Calculated properties

VTiSi<sub>4</sub> [F222, orthorhombic], under biaxial strain of -1.5% in the (001) plane; PBEsol; N(E) within ~0.2 eV of E<sub>F</sub>: 0.337 states/eV per atom; ΔE vs. the undeformed cell: 7.323 meV/atom; average in-plane stress (tensile positive): -6.178 GPa
indium(II) selenide [I4/mmm, tetragonal], under biaxial strain of +0.5% in the (001) plane; PBEsol; average volume per atom: 24.5 Å³ per atom
BaSr<sub>2</sub>Ca<sub>3</sub> [P4/mmm, tetragonal], under biaxial strain of -2% in the (100) plane; PBEsol; N(E) within ~0.2 eV of E<sub>F</sub>: 1.426 states/eV per atom; ΔE vs. the undeformed cell: -0.033 meV/atom; average in-plane stress (tensile positive): -0.045 GPa
C<sub>14</sub>H<sub>14</sub>Cl<sub>2</sub>N<sub>2</sub>OZn [P-1, triclinic]; r2SCAN (remark: doubtful); m<sub>e</sub>*: 5.27 mₑ
MgAu<sub>2</sub>F<sub>12</sub> [P-4m2, tetragonal], at a pressure of 2 GPa; B3LYP; calculated bandgap energy: 3.49 eV
BaPdSb<sub>2</sub> [Cmcm, orthorhombic]; PBEsol; enthalpy of formation: -0.84 eV per atom
Ce2NOCl [P3m1], P3m1 order with 50% unlike pairs; PET-OMat-S (machine-learned potential); E − E(P3m1 order, 100% unlike pairs): 2.254 meV/atom
La<sub>4</sub>BiAs<sub>2</sub>Te [Cmmm, orthorhombic]; r2SCAN; average volume per atom: 32.6 Å³ per atom
wolframite-type GaTaO4 [P2/c], +1% biaxial strain in the (010) plane; HSE06; calculated direct gap E<sub>g</sub>,dir: 5.342 eV; ΔE vs. the undeformed cell: 2.544 meV/atom; average in-plane stress (tensile positive): 3.827 GPa
TaNbVN3 [P3m1], +0.5% biaxial strain in the (0001) plane; WC; average volume per atom: 10.1 Å³ per atom
NbCo<sub>4</sub>Pt [F-43m, cubic], under biaxial strain of +3% in the (001) plane; PBEsol; N(E) within ~0.2 eV of E<sub>F</sub>: 1.620 states/eV per atom; spin polarization around the Fermi energy: -68.36 %; largest atomic spin magnetic moment: 1.318 μ_B; m<sub>L</sub> (most magnetic element): 0.061 μ_B; ΔE vs. the undeformed cell: 22.29 meV/atom; average in-plane stress (tensile positive): 9.810 GPa
YZnPb [P6<sub>3</sub>/mmc, hexagonal], -2.25% biaxial (11-20) strain at constant perpendicular cell length; r2SCAN; N(E) within ~0.4 eV of E<sub>F</sub>: 0.165 states/eV per atom; ΔE vs. the undeformed cell: 12.24 meV/atom; average in-plane stress (tensile positive): -3.798 GPa
silver tetracyanoborate [P-43m, cubic], uniaxially strained by +0.8% along [001]; HSE06+BSE; lowest direct exciton binding energy: 1.943 eV; lowest dipole-allowed exciton energy: 4.314 eV; real part of the complex refractive index at 589 nm with excitonic effects: 1.711
C26H10N4 [P-1], at 4 GPa; rVV10 (remark: doubtful: the cell isn't fully relaxed); calculated bandgap energy: 0.42 eV
LaGa2Si2 [P-3m1], on the lattice of LaAl2Si2; r2SCAN; mean distance to the closest neighbouring atom: 2.622 Å; mean distance d<sub>avg</sub> of the 4 nearest atoms from the Ga site: 2.506 Å
Pt4Ni2Pd3 [Immm]; PBEsol; N(E) within ~0.2 eV of E<sub>F</sub>: 1.617 states/eV per atom; spin polarization around the Fermi energy: -46.28 %; largest atomic spin magnetic moment: 0.822 μ_B
Cr<sub>3</sub>PtAu<sub>4</sub> [P2/m, monoclinic]; HSE06; N(E) within ~0.4 eV of E<sub>F</sub>: 0.321 states/eV per atom; largest atomic spin magnetic moment: 3.940 μ_B
Mg2GeO4 [Fd-3m]; PBEsol; hole effective mass m<sub>h</sub>* harmonically averaged over directions: 0.891 mₑ; VRH shear modulus G: 100.9 GPa; Young's modulus E in the Hill approximation: 253.0 GPa; elastic tensor component C<sub>11</sub>: 281.1 GPa; elastic tensor component C<sub>12</sub>: 116.5 GPa [lab value: shear modulus = 110 GPa (spinel, single crystal, 298 K), C11 = 300 GPa (spinel, single crystal, 298 K), C12 = 118 GPa (spinel, single crystal, 298 K)]
AgScSe<sub>2</sub> [P4<sub>2</sub>/m, tetragonal]; PBEsol; frequency of the lowest Γ-point optical mode (negative values denote imaginary frequencies): 16.77 cm^-1; mean clamped-ion dielectric constant: 6.124; zero-frequency electronic refractive index (directional average): 2.475
Fe<sub>2</sub>ZnSn<sub>4</sub> [R-3m, rhombohedral]; PET-OMat-S (machine-learned potential) (remark: not the ground state); frequency of the lowest Γ-point optical mode (negative values denote imaginary frequencies): 60.73 cm^-1
CsCuF<sub>3</sub> [P4/mbm, tetragonal]; HSE06; net magnetization: 0.20 Bohr magnetons per atom
AuGe<sub>4</sub>BiSb<sub>4</sub> [P2, monoclinic], at a pressure of 3 GPa; HSE06; N(E) within ~0.2 eV of E<sub>F</sub>: 0.386 states/eV per atom
Pb<sub>7</sub>S<sub>5</sub>Se<sub>2</sub> [R-3m, rhombohedral]; LDA (remark: doubtful: it includes the strain energy of another functional's geometry); enthalpy of formation: -0.66 eV per atom
Al<sub>5</sub>NAs<sub>2</sub>Bi<sub>2</sub> [R3m, rhombohedral]; PET-OMat-S (machine-learned potential); frequency of the lowest Γ-point optical mode (negative values denote imaginary frequencies): -98.53 cm^-1